## GdYFeSc3O6(O2)3 (P1, triclinic)
DFT (r2SCAN) results
volumetric mass density: 5.15 g/cm3
decomposition energy ΔE_d (compound minus competing phases): 135 meV/atom
energy of cohesion: 6.05 eV per atom

## Hf3Nb2Sb3 (P4/nmm, tetragonal)
DFT (r2SCAN) results
volumetric mass density: 10.56 g/cm3
decomposition energy ΔE_d (compound minus competing phases): 45 meV/atom
energy of cohesion: 5.42 eV per atom
N(E_F): 0.35 per eV per atom

## Na2PbS2 (P-3m1)
DFT (r2SCAN) results
volumetric mass density: 4.33 g/cm3
energy of cohesion: 3.18 eV per atom

## Ag2ZrCl6 (P42/mnm, tetragonal)
r2SCAN+rVV10 results
volumetric mass density: 3.83 g/cm3
decomposition energy ΔE_d (compound minus competing phases): 11 meV/atom
energy of cohesion: 3.74 eV per atom